Computed values

Compound  Case  Method  Remark  Result
CH₃CH₂CH₂CH(ads) → CH₃CH₂CH₂C(ads) + H(ads) on TiSi(210) (Si termination, b < c < a setting)  -  RPBE//rev-vdW-DF2  -  E_TS − E_IS, with the adsorbed reactant as initial state 0.95 eV
breakdown of CHCHCCHC already adsorbed on nickel (111) into CHCCHC* and CH*  -  RPBE//rev-vdW-DF2  the barrier may be too low, as DFT didn't follow the whole path  E_TS − E_IS, with the adsorbed reactant as initial state 1.26 eV
splitting of surface-bound Si₂H₆ into surface-bound SiH₃SiH₂ and one hydrogen adatom on the silicon/titanium-terminated (131) face of C54 TiSi₂ (a-axis shortest, c-axis longest)  -  rev-vdW-DF2  this method missed its lab check  E_TS − E_IS, with the adsorbed reactant as initial state 0.01 eV; energy of the activated complex relative to the reactant in the gas phase -1.70 eV
surface step RuO(acac)* → RuO* + acac* on the Ru(0001) surface  acac: acetylacetonate  RPBE//rev-vdW-DF2  close to its periodic image, so may depend on the cell's size; the barrier may be too low, as DFT didn't follow the whole path  E_TS − E_IS, with the adsorbed reactant as initial state 0.94 eV
reaction Al(N(CH3)2)I* → Al(N(CH3)2)* + I* on Al-terminated θ-CuAl2(001)  -  RPBE//rev-vdW-DF2  the surface itself rearranges  E_TS − E_IS, with the adsorbed reactant as initial state 0.76 eV
the reaction IrF* → Ir* + F* on Ir(211) precovered with 11.0 O per nm²  1.09 nm² cell  r2SCAN+rVV10//rev-vdW-DF2  the same calculation in rev-vdW-DF2 missed its lab check on clean surfaces' barriers; the layer rearranges into a higher form than its reference, and a lower one may exist; the barrier may be too high, as the path starts above the reactants' lowest state; the search may have missed a lower arrangement of the layer  E_TS − E_IS, with the adsorbed reactant as initial state 0.44 eV
BF₂* → BF* + F* on W(110)  -  optB88-vdW//rev-vdW-DF2  the same calculation in rev-vdW-DF2 missed its lab check  E_TS − E_IS, with the adsorbed reactant as initial state 0.32 eV
Ni(CO)₃* dissociation into Ni(CO)₂* and CO* on the Ni/Si-terminated NiSi(111) surface  -  RPBE//rev-vdW-DF2  the top lies below the separated reactants or products  E_TS − E_IS, with the adsorbed reactant as initial state -0.01 eV
surface reaction RhI₃* → RhI₂* + I* on the Si-terminated MnP-type RhSi(011) surface (axes b < a < c)  -  RPBE//rev-vdW-DF2  -  E_TS − E_IS, with the adsorbed reactant as initial state 0.25 eV; energy of the activated complex relative to the reactant in the gas phase -3.24 eV
*SiClN(C(CH₃)(NCH₃))(CH₃) → *Me-amd + *SiCl on CoSi(100) (Co/Si-term.)  Me-amd: N,N'-dimethylacetamidinate  optB88-vdW//rev-vdW-DF2  the same calculation in rev-vdW-DF2 missed its lab check  E_TS − E_IS, with the adsorbed reactant as initial state 0.01 eV
SiBr₂N(CH₃)₂(a) → N(CH₃)₂(a) + SiBr₂(a) at the Si-terminated TaSi₂(101̄2) surface  -  RPBE//rev-vdW-DF2  -  E_TS − E_IS, with the adsorbed reactant as initial state 0.85 eV
the reaction Mo(C2H5)Cp2Cl* → Mo(C2H4)Cp2Cl* + H* on Mo(110)  -  rev-vdW-DF2  this method missed its lab check; the barrier may be far too high, as the path may not begin at the reactant's lowest pose; only an estimate, as no saddle converged  E_TS − E_IS, with the adsorbed reactant as initial state 0.46 eV
reaction Al(CH₃)ClI* → AlClI* + CH₃* on Al-terminated γ-TiAl(110)  -  r2SCAN+rVV10//rev-vdW-DF2  the same calculation in rev-vdW-DF2 missed its lab check; the slab's lower magnetic state isn't used  E_TS − E_IS, with the adsorbed reactant as initial state 0.31 eV; energy of the activated complex relative to the reactant in the gas phase -1.64 eV
MoO(OH)Cl₂(a) → MoOCl₂(a) + OH(a) at the Si-terminated Mo₃Si(110) surface  -  RPBE//rev-vdW-DF2  -  E_TS − E_IS, with the adsorbed reactant as initial state 0.34 eV
F atom transfer from adsorbed SiHF₃ to the Si-terminated NiSi₂(111) surface, leaving SiHF₂*  -  r2SCAN+rVV10//rev-vdW-DF2  the same calculation in rev-vdW-DF2 missed its lab check  E_TS − E_IS, with the adsorbed reactant as initial state 1.11 eV; energy of the activated complex relative to the reactant in the gas phase 0.88 eV
dissociation step SiCl₃N(CH₃)₂(a) → N(CH₃)₂(a) + SiCl₃(a) on the Si-terminated (101̄1) slab of hexagonal MoSi₂  -  rev-vdW-DF2  this method missed its lab check  E_TS − E_IS, with the adsorbed reactant as initial state 1.03 eV; energy of the activated complex relative to the reactant in the gas phase 0.37 eV
AlH₂Cl* → AlHCl* + H* on Cu(111)  -  rev-vdW-DF2  this method missed its lab check  E_TS − E_IS, with the adsorbed reactant as initial state 0.04 eV; energy of the activated complex relative to the reactant in the gas phase -1.58 eV
RhO(CH₂CHCHCH₂)* → Rh(CH₂CHCHCH₂)* + O* on Rh(111)  -  RPBE//rev-vdW-DF2  the saddle has no imaginary mode on a rigid slab; DFT didn't follow the whole path; the top lies below the separated reactants or products  E_TS − E_IS, with the adsorbed reactant as initial state -0.05 eV
C₂H₅ transfer from adsorbed Al(Me-amd)(C₂H₅) to the Al/Ni-terminated NiAl(110) surface to form adsorbed Al(Me-amd)  Me-amd: N,N'-dimethylacetamidinate  RPBE//rev-vdW-DF2  -  E_TS − E_IS, with the adsorbed reactant as initial state 0.59 eV
elementary step SiI₃CH₂CHCH₂* → SiI₂CH₂CHCH₂* + I* on the Si-terminated (011) surface of IrSi (axes b < a < c)  -  optB88-vdW//rev-vdW-DF2  the same calculation in rev-vdW-DF2 missed its lab check  E_TS − E_IS, with the adsorbed reactant as initial state 0.53 eV; energy of the activated complex relative to the reactant in the gas phase -0.96 eV
reaction Al(CH3)2Cl* → Al(CH3)Cl* + CH3* on Al/Co-terminated CoAl(110) precovered with 1.9 (EtCp) per nm²  slab area 1.6 × 10⁻¹⁴ cm² per cell  RPBE//rev-vdW-DF2  the program warned about an electronic state; it may split as it lands  E_TS − E_IS, with the adsorbed reactant as initial state 0.62 eV
the reaction ZrCpCl* → ZrCl* + (Cp)* on Si-terminated ZrSi2(021) (axes c < a < b)  -  RPBE//rev-vdW-DF2  DFT didn't follow the whole path  E_TS − E_IS, with the adsorbed reactant as initial state 1.67 eV
Al(Me-amd)(CH₃)₂(ads) → Al(CH₃)₂(ads) + Me-amd(ads) on IrAl(110) (Al/Ir-terminated)  Me-amd: N,N'-dimethylacetamidinate  RPBE//rev-vdW-DF2  -  E_TS − E_IS, with the adsorbed reactant as initial state 0.19 eV; energy of the activated complex relative to the reactant in the gas phase 0.03 eV
Br atom transfer from adsorbed AlBrCl₂ to the Al-terminated Al₃Ti(110) surface, leaving AlCl₂*  -  rev-vdW-DF2  this method missed its lab check  E_TS − E_IS, with the adsorbed reactant as initial state 0.15 eV; energy of the activated complex relative to the reactant in the gas phase -1.96 eV
the reaction cyclo[CCHCHCHCHCH]* → CHCHCHCHCHC* on Ru/Si-terminated CsCl-type RuSi(110)  -  rev-vdW-DF2  this method missed its lab check  E_TS − E_IS, with the adsorbed reactant as initial state 1.51 eV
reaction Ru(acac)(CO)* → Ru(acac)* + CO* on Al-terminated RuAl(100)  acac: acetylacetonate  RPBE//rev-vdW-DF2  the saddle has no imaginary mode on a rigid slab; the barrier may be too low, as DFT didn't follow the whole path  E_TS − E_IS, with the adsorbed reactant as initial state 2.35 eV
N transfer from adsorbed HfHN to the Hf/N-terminated HfN(100) surface to give HfH* and N*  -  optB88-vdW//rev-vdW-DF2  the same calculation in rev-vdW-DF2 missed its lab check; the program warned about an electronic state; the saddle has no imaginary mode on a rigid slab; the top lies below the separated reactants or products  E_TS − E_IS, with the adsorbed reactant as initial state 2.75 eV
the reaction CH3C* → CH3* + C* on Ni-terminated δ-Ni2Si(100) (axes b < a < c)  -  r2SCAN+rVV10//rev-vdW-DF2  the same calculation in rev-vdW-DF2 missed its lab check  E_TS − E_IS, with the adsorbed reactant as initial state 1.37 eV